1. CuGePSe (R3m), -0.75% biaxial strain in the (10-10) plane: r²SCAN density of states within about 0.2 eV of the Fermi level 0.131 states/eV per atom, energy relative to the unstrained cell 1.027 meV/atom, mean in-plane stress, positive in tension -0.967 GPa
2. HfTi<sub>4</sub>MoSi<sub>4</sub> (P4/m, tetragonal): TPSS density of states within about 0.2 eV of the Fermi level 0.468 states/eV per atom
3. V<sub>3</sub>Al<sub>2</sub>C<sub>2</sub>N<sub>3</sub> (R3m, rhombohedral): TASK density of states within about 0.2 eV of the Fermi level 0.363 states/eV per atom
4. ScPt5Sb (P4/mmm): HISS+SOC density of states within about 0.2 eV of the Fermi level 0.092 states/eV per atom
5. Sc<sub>3</sub>Ru<sub>2</sub>Ga (P4/mmm, tetragonal), (001) plane strained biaxially by +1%: TM density of states within about 0.2 eV of the Fermi level 0.502 states/eV per atom, energy relative to the unstrained cell 2.326 meV/atom, mean in-plane stress, positive in tension 2.174 GPa
6. Cu<sub>7</sub>Tl (Fm-3m, cubic): r²SCAN+SOC density of states within about 0.2 eV of the Fermi level 0.236 states/eV per atom
7. Ti<sub>4</sub>MoRu<sub>3</sub> (P4/mmm, tetragonal): r²SCAN-L density of states within about 0.2 eV of the Fermi level 0.622 states/eV per atom
8. Hf<sub>2</sub>Ti<sub>2</sub>Mn<sub>3</sub>Ir (Pmmm, orthorhombic), +1.6% equibiaxial strain in (100), other strain components zero: r²SCAN (remark: doubtful) density of states within about 0.2 eV of the Fermi level 0.668 states/eV per atom, spin polarisation near the Fermi level -75.87 %, largest spin moment on one atom 1.329 μB
9. PdNi<sub>2</sub>SnIn<sub>6</sub> (Pm, monoclinic): SG4 density of states within about 0.2 eV of the Fermi level 0.397 states/eV per atom
10. Ti3Fe2Pd (P4/mmm), +3% biaxial strain in the (001) plane: WC density of states within about 0.2 eV of the Fermi level 0.908 states/eV per atom
11. Ti<sub>3</sub>MoCo<sub>4</sub> (R-3m, rhombohedral): r²SCAN density of states within about 0.2 eV of the Fermi level 0.536 states/eV per atom, spin polarisation near the Fermi level 54.16 %, largest spin moment on one atom 1.580 μB
12. HfAu<sub>8</sub> (I4/mmm, tetragonal): r²SCAN density of states within about 0.2 eV of the Fermi level 0.419 states/eV per atom
13. Mn<sub>4</sub>CoAl<sub>5</sub> (P4/mmm, tetragonal): SOGGA11 density of states within about 0.2 eV of the Fermi level 0.508 states/eV per atom, spin polarisation near the Fermi level -26.50 %, largest spin moment on one atom 2.274 μB
14. Mg<sub>5</sub>Zr<sub>4</sub> (I4/mmm, tetragonal), (110) plane strained biaxially by -2%: r²SCAN+D3(BJ) density of states within about 0.2 eV of the Fermi level 0.627 states/eV per atom, energy relative to the unstrained cell 5.638 meV/atom, mean in-plane stress, positive in tension -2.035 GPa
15. Ba2PtAl (R3m): HSE06 density of states within about 0.2 eV of the Fermi level 0.924 states/eV per atom, mean Fermi velocity 3.128 10⁵ m/s
16. MnTiVO4 (Cm), +0.8% biaxial strain in the (010) plane: PBEsol (remark: doubtful: the average over energy may be far from the value at the Fermi level itself, and can even change the other way) density of states within about 0.2 eV of the Fermi level 0.360 states/eV per atom